## the reaction TiCl* → Ti* + Cl* on Al-terminated γ-TiAl(110)
rev-vdW-DF2 results
d_TS(Ti-Cl), breaking bond: 3.87 angstrom
magnitude of the imaginary vibrational wavenumber at the saddle point, slab kept rigid: 44 cm^-1
net QTAIM charge on the adsorbate in the transition state: -0.31 e
ZPE(TS) − ZPE(reactant state): -0.01 eV